First-principles data

Crystal; Symmetry; Case; Theory; Remark; Result; lab value
CaWO4 (calcium wolframate); #13; -; PBEsol; -; bulk modulus B 82 GPa; CaWO4 (scheelite, I41/a): bulk modulus = 76.5 GPa (single crystal, 298 K, adiabatic)
B20 PdAl; -; arsenic substituting for palladium, 1 out of 16; PBEsol; -; N(E) within ~0.4 eV of EF 0.224 states/eV per atom; -
ordered In2.5Al0.5N2As; #156; neutral nitrogen vacancy (site 1 of 4), cell size N_atoms = 36; r2SCAN; -; N(E) within ~0.4 eV of EF 0.190 states/eV per atom; -
CdO (cadmium monoxide); #223; (001) surface plane, t_film = 11.4 Å; MACE-MPA-0 (machine-learned potential); -; E_surf 0.73 J m⁻²; CdO (Fm-3m): mean surface energy = 0.5 J/m² (rough surface enthalpy from heat of dissolution of powder, heat of solution calorimetry)
calcium iridium oxide (Ca5Ir3O12); #189; -; vdW-DF2; -; N(E) within ~0.4 eV of EF 0.556 states/eV per atom; -
indium gold zirconium telluride (InAuZrTe3); -; (010) surface slab, about 8 Å thick, orientation given in the ordered crystal's axes, with thallium in place of the outermost indium; PBEsol; -; electron work function 3.79 eV; -
TiGaF6; R-3; -; r2SCAN; doubtful: the run may have ended in a false, metastable or unconverged electronic or spin state; N(E) within ~0.4 eV of EF 0.354 states/eV per atom; -
YInO3; P63cm; Ru substituting for In, 1 in 6; LDA; -; "net spin magnetization integrated over the cell 3.062 μB; maximum site-projected spin moment 2.223 μB"; -
intermetallic TaSn; -; (001) surface slab, thickness of about 11 Å, with substitution of the outermost Sn by Ga; PBEsol; -; N(E) within ~0.2 eV of EF 0.614 states/eV per atom; -
intermetallic Mg3La2Pd2 (100) surface; #12; t_film = 4.8 Å; mBEEF; -; electron work function 2.67 eV; -
Ta2Mn3Si; P63/mmc; (10-10) surface, 12.5 Å film; HISS; doubtful: it includes the strain energy of another functional's geometry; E_surf 2.24 J m⁻²; -
ScZr2Fe; P4mm; neutral Zr vacancy (14-fold site), 32-atom cell; PBEsol; -; N(E) within ~0.4 eV of EF 1.059 states/eV per atom; -
barium manganese iron phosphide (BaMnFeP2); #119; -; r2SCAN+rVV10; -; computed energy gap 0.00 eV; -
intermetallic Fe2PdCo6; #12; -; r2SCAN; -; ΔEf 0.00 eV/atom; -
intermetallic Ti7Cr6 (10-11) surface; #166; t_film = 12.3 Å; r2SCAN; -; electron work function 3.78 eV; -
scandium zirconium sulfide (ScZrS); #129; (100) surface plane, t_film = 3.6 Å; r2SCAN; -; computed energy gap 0.00 eV; -
Cd2HgSSe2; I-4m2; (100) surface, 6.4 Å film; r2SCAN; -; E_vac − E_CBM 4.27 eV; -
hafnium titanium indium carbide (Hf2TiInC); #10; lead substituting for indium, 1 out of 6; r2SCAN; -; ΔE_sub 0.68 eV; -
La6Ag2Zn; P-3m1; -; HSE06; -; N(E) within ~0.2 eV of EF 0.932 states/eV per atom; -
intermetallic Fe4PtNi (110) surface; #47; t_film = 4.2 Å; HSE06; -; "N(E) within ~0.2 eV of EF 0.334 states/eV per atom; maximum site-projected spin moment 3.387 μB"; -
ZrSi2O6; #15; sulfur substituting for oxygen (site 3 of 3), 1 out of 24; r2SCAN; -; ΔE_sub 4.25 eV; -
InAl5As3Sb3; #156; lead substituting for indium, 1 out of 4; SevenNet-l3i5 (machine-learned potential); -; ΔE_sub 0.72 eV; -
In3AlGa2P6; Cm; -; GFN1-xTB (tight binding); -; "Voigt–Reuss–Hill shear modulus 32.02 GPa; Young's modulus (Voigt–Reuss–Hill average) 83.63 GPa; ω_max(Γ) of the simulation cell 375.2 cm⁻¹; energy of mixing ΔE_mix (reference states: InGaP2 and InAlP2, both in space group Cm) -13.82 meV/atom; Voigt-Reuss-Hill Poisson ratio ν_VRH 0.306; empirically estimated Vickers hardness 4.835 GPa"; -
LiLaC2N4; P21/m; Cd substituting for Li, 1 in 4; LDA; doubtful; "net spin magnetization integrated over the cell 0.111 μB; maximum site-projected spin moment 0.018 μB"; -
intermetallic Sr2Au4AgSn3; #115; neutral strontium-on-tin antisite defect (5-fold site), cell size N_atoms = 30; r2SCAN; -; "average outward movement of the atoms coordinating the defect site 0.340 Å; maximum displacement of a host atom from its unrelaxed position 0.533 Å"; -
tantalum manganese germanide (TaMnGe); #189; (10-10) surface plane, t_film = 22.2 Å; PBEsol; -; "N(E) within ~0.2 eV of EF 0.713 states/eV per atom; spin polarization P close to the Fermi level 7.51 %; maximum site-projected spin moment 2.664 μB"; -
ordered RhNiAs0.5P0.5; #99; iridium substituting for rhodium (next to 1 P), 1 out of 8; PET-MAD-S 1.6 (machine-learned potential); -; ΔE_sub 1.01 eV; -
Ga5AlP2As4; #156; neutral phosphorus vacancy (site 1 of 2), cell size N_atoms = 36; r2SCAN+D3(BJ)-ATM; doubtful; "net spin magnetization integrated over the cell 0.250 μB; maximum site-projected spin moment 0.027 μB"; -
lanthanum yttrium aluminum carbide (LaY2AlC); #10; -; r2SCAN; -; "unit-cell parameter a 4.934 Å; b-axis length 4.933 Å; unit-cell edge length c 5.168 Å"; -
Y2Ni3Cu; P63/mmc; -; r2SCAN; -; N(E) within ~0.4 eV of EF 0.570 states/eV per atom; -
CaLa2CBi; #123; -; HSE06; -; bulk modulus B 61 GPa; -
CaF2; Fm-3m; K substituting for Ca, 6.25% K; HSE06; -; "computed widest band gap in the vicinity of the Fermi level 9.076 eV; net spin magnetization integrated over the cell 1 μB; maximum site-projected spin moment 0.079 μB"; undoped CaF2 (fluorite, Fm-3m): band gap = 12.0 eV